Computed values

PuAl3 (R-3m) (+3.6% uniaxial strain along [11-20]) was studied in GGA-PBEsol (remark: not the ground state), where its density of states within about 0.4 eV of the Fermi level equals 1.668 states/eV per atom, its spin polarisation near the Fermi level equals 71.90 %, its largest spin moment on one atom equals 4.807 μB, its energy relative to the unstrained cell equals 7.515 meV/atom and its uniaxial stress, positive in tension equals 3.337 GPa. Within r2SCAN meta-GGA, monoclinic Cl (C2/m) is found to have a calculated band gap of 2.06 eV. Within PET-OMat-S (machine-learned potential), tetragonal Ta3NbMo4 (P4/mmm) is found to have a volume of 16.9 Å³/atom. Within HSE06 hybrid DFT, rhombohedral Mg3Sc2O6 (R3m) is found to have an elastic constant C13 of 81.22 GPa, an elastic constant C33 of 223.3 GPa, an elastic constant C44 of 63.00 GPa, a Poisson's ratio (Hill average) of 0.311, a longitudinal speed of sound in a polycrystal of 8.423 km/s and a transverse speed of sound in a polycrystal of 4.415 km/s. tetragonal RhCoAl2 (P4/mmm) (P4/mmm atomic arrangement with 67% mixed pairs) was studied in GGA-PBEsol, where its density of states within about 0.4 eV of the Fermi level equals 0.394 states/eV per atom, its spin polarisation near the Fermi level equals 4.69 %, its largest spin moment on one atom equals 0.182 μB and its energy relative to the Fm-3m order equals -2.283 meV/atom. Within PET-MAD-S 1.6 (machine-learned potential), HfNb3Si2C6 (P3m1) is found to have a shear modulus (Hill average) of 91.32 GPa, a Young's modulus (Hill average) of 235.6 GPa, an elastic constant C11 of 314.8 GPa, an elastic constant C12 of 98.72 GPa, an elastic constant C13 of 133.6 GPa and an elastic constant C33 of 325.5 GPa. Within SCAN, tetragonal WMnPd4 (P4/mmm) (remark: not the ground state) is found to have a magnetic moment of 0.78 μB/atom. V5Te4 (I4/m) (at 6 GPa) was studied in GGA-PBEsol, where its volume equals 18.3 Å³/atom.